Calculated properties

formula, symmetry, system, theory, remark, result
Ga7PAs6, R3m, at the lattice parameters of Al7PAs6, PBEsol, -, directional harmonic mean hole mass ⟨1/m_h*⟩⁻¹ 0.081 m_e
barium scandium oxide Ba2Sc2O5, P4/mmm, under 6 GPa pressure, PBEsol, doubtful, directional harmonic mean hole mass ⟨1/m_h*⟩⁻¹ 1.071 m_e
Sr2ZnN2O8, C2/m, -, r2SCAN, -, directional harmonic mean hole mass ⟨1/m_h*⟩⁻¹ 1.515 m_e
C14H8S2, P21/c, under 4 GPa pressure, optB88-vdW, -, directional harmonic mean hole mass ⟨1/m_h*⟩⁻¹ 1.687 m_e
C2H7N3S2, P-1, under 1 GPa pressure, r2SCAN+rVV10, doubtful, directional harmonic mean hole mass ⟨1/m_h*⟩⁻¹ 3.990 m_e
C2H6Cd, P21/c, at the lattice parameters of C2H6Zn, HSE06+D3(BJ), doubtful, directional harmonic mean hole mass ⟨1/m_h*⟩⁻¹ 1.759 m_e
zinc tin hafnium oxide Zn2SnHfO6, R3, -, vdW-DF, doubtful, directional harmonic mean hole mass ⟨1/m_h*⟩⁻¹ 5.573 m_e
CuGaSi2O6, R3, "ε_biax = +2% in the (0001) plane, all other strains zero", TASK, doubtful, directional harmonic mean hole mass ⟨1/m_h*⟩⁻¹ 4.736 m_e
fcc Xe, Fm-3m, -, rVV10, doubtful, directional harmonic mean hole mass ⟨1/m_h*⟩⁻¹ 1.129 m_e
CaSeO3, P21/c, -1.5% biaxial strain in the (010) plane, PBEsol, -, directional harmonic mean hole mass ⟨1/m_h*⟩⁻¹ 3.472 m_e; energy relative to the unstrained structure 2.914 meV per atom; ⟨σ_∥⟩ (tension positive) -1.976 GPa
Li2CdSiS2Se2, Cc, +1.5% (001) biaxial strain, vdW-DF-C09, -, directional harmonic mean hole mass ⟨1/m_h*⟩⁻¹ 0.852 m_e
Pb2SSe, P4mm, -, GLLB-SC, -, directional harmonic mean hole mass ⟨1/m_h*⟩⁻¹ 0.150 m_e